First-principles data

Crystal & System & Theory & Remark & Result \\
\hline
H-covered Si0.75Ge0.25(001)-2×1, strained to the lattice of Si (−1.0%) & reaction Ge2H6(g) + H* → GeH3* + GeH4(g) (exchange with a surface group; the molecule's Ge atom gives one of its own H atoms to the leaving group, and takes the surface's) at a surface Si atom, 2.36 nm² cell & ωB97M-V//r2SCAN+rVV10 with a CCSD(T) cluster correction & not checked against measurements; one random arrangement of the alloy; the saddle covers only part of the step & activation barrier (from the adsorbed state) 1.84 eV; transition-state energy (relative to the separated reactants) 1.36 eV; reverse barrier (from the adsorbed products) 1.75 eV; overall barrier (largest rise from any state to a later one, desorption included) 1.84 eV \\
Si(001)-(2×1):H & reaction H* + H* → H2(g) (recombinative desorption) with one atom from each of two neighbouring top atoms that aren't dimerised (SiH-H and SiH-H), 2.36 nm² simulation cell & r2SCAN+rVV10 & this method missed its lab check on barriers; a lower path may exist & activation barrier 2.71 eV; reverse barrier (from the adsorbed products) 2.54 eV \\